Computed values

compound & symmetry & system & experiment & theory & remark & result \\
\hline
trigonal SnSi3O8 & P3m1, no. 156 & - & - & EV93 & doubtful & hole mass (harmonic mean over directions) 2.309 m_e \\
Mg2Cd2Te3S & Cm & - & - & HSE06 & - & hole mass (harmonic mean over directions) 0.387 m_e \\
ZnAs2 & Pna21 & - & ZnAs2 (monoclinic, P21/c): hole mass 2.45 m_e & HSE06 & - & hole mass (harmonic mean over directions) 0.478 m_e; median energy of the optical transitions 4.517 eV \\
cubic Ca2SiGeO6 & Fm-3m, no. 225 & - & - & r²SCAN & doubtful & hole mass (harmonic mean over directions) 0.912 m_e \\
monoclinic Li5AgV2S6Se2 & Cm, no. 8 & - & - & PBEsol & - & hole mass (harmonic mean over directions) 1.553 m_e; median energy of the optical transitions 4.535 eV; energy of mixing from Ag3VS3Se and Li3VS3Se in the R3m structure -6.053 meV/atom \\
InGaAl4SbAs5 & Cm & - & - & PBEsol & - & hole mass (harmonic mean over directions) 0.142 m_e; energy of mixing from InGaAl4Sb6 and InGaAl4As6 in the Cm structure 27.00 meV/atom \\
tetragonal Sr5Se4Te & I4/m, no. 87 & - & - & PBEsol & - & hole mass (harmonic mean over directions) 0.392 m_e; shear modulus (Hill average) 27.31 GPa; Young's modulus (Hill average) 67.59 GPa; elastic constant C11 92.78 GPa; elastic constant C12 22.75 GPa \\
orthorhombic WSSe & Pnma, no. 62 & nanosheet, 3-layer slab & - & rev-vdW-DF2 & - & hole mass (harmonic mean over directions) 0.861 m_e \\
rhombohedral CsHSe & R3m, no. 160 & - & - & LDA & doubtful: it relaxed to a cell whose proportions differ from the given one's by over 8% & hole mass (harmonic mean over directions) 0.657 m_e; elastic constant C11 31.12 GPa; elastic constant C12 15.80 GPa; elastic constant C13 11.92 GPa; elastic constant C33 10.18 GPa \\
orthorhombic HBiSe2O6 & Cmc21, no. 36 & - & - & r2SCAN+D3(BJ) & doubtful: this method may have relaxed the cell to another structure than the given one & hole mass (harmonic mean over directions) 1.935 m_e \\
monoclinic MgZnSi2Sb2As2 & C2, no. 5 & - & - & PBEsol & - & hole mass (harmonic mean over directions) 0.145 m_e; shear modulus (Hill average) 28.11 GPa; Young's modulus (Hill average) 72.55 GPa; highest zone-centre vibration of the computed cell 360.2 cm⁻¹; energy of mixing from MgSiSbAs and ZnSiSbAs in the I212121 structure 11.91 meV/atom; Poisson's ratio (Hill average) 0.290 \\
Na3BaCa2Sb2Bi & Amm2 & - & - & PBEsol & - & hole mass (harmonic mean over directions) 0.252 m_e; energy of mixing from Na3Ba3Sb2Bi and Na3Ca3Sb2Bi in the P-62m structure 4.503 meV/atom \\
monoclinic AgAuN2O6 & P2, no. 3 & - & - & SCAN+rVV10 & doubtful: it relaxed to a cell whose proportions differ from the given one's by over 8% & hole mass (harmonic mean over directions) 2.683 m_e \\
monoclinic Ba4Mg4Bi2SbAsH4 & Pm, no. 6 & - & - & MS-PBEl & - & hole mass (harmonic mean over directions) 0.451 m_e; energy of mixing from Ba2Mg2BiSbH2 and Ba2Mg2BiAsH2 in the P21/m structure 2.163 meV/atom \\
tetragonal Sc2MoO6 & P42/mnm, no. 136 & - & - & r²SCAN & - & hole mass (harmonic mean over directions) 2.212 m_e \\
monoclinic ZnCd4Se2S3 & C2, no. 5 & - & - & PBEsol & - & hole mass (harmonic mean over directions) 0.234 m_e; median energy of the optical transitions 5.157 eV; energy of mixing from ZnCd4Se5 and ZnCd4S5 in the I-4 structure 3.631 meV/atom \\